Calculated properties

* hexagonal ordered In₀.₅Ga₀.₅Se [#186], (0001) plane strained biaxially by -0.5%: rev-vdW-DF2 strain energy per atom 0.440 meV per atom, mean in-plane normal stress in the tension-positive convention -0.450 GPa
* trigonal Al₂B₄N₅P [#156]: LDA (remark: doubtful: it includes the strain energy of another functional's geometry) formation energy per atom -0.61 eV/atom
* A15 V3Pt [Pm-3n], -1.5% biaxial strain in the (110) plane: PBE DOS within ~0.2 eV of E_F 1.358 states/eV per atom, strain energy per atom 7.383 meV per atom, mean in-plane normal stress in the tension-positive convention -5.720 GPa
* Ti2Co3Ag [R-3m]: revTPSS (remark: doubtful: it includes the strain energy of another functional's geometry) formation energy per atom 0.01 eV/atom
* Ta3Mo3N4 [P4mm]: PBE volume per atom 11.7 A^3/atom
* cubic NaTl₂Bi [#225]: PW91 (remark: doubtful: differences from other cells or methods may come from unequal k-meshes, smearings or other settings; without LO-TO splitting) highest optical phonon frequency at Γ 102 1/cm
* monoclinic Au₂PbS₃ [#9], +1% [010] uniaxial strain, lateral dimensions fixed: PBE+D3 conduction-band effective mass 0.34 m_0
* cubic FeAg₃ [#221]: r²SCAN+rVV10 (remark: not the ground state) DOS within ~0.2 eV of E_F 1.169 states/eV per atom, Fermi velocity averaged over the Fermi surface 2.952 10⁵ m/s, degree of spin polarisation around E_F -74.71 %, largest single-site spin moment (m_max) 3.226 μB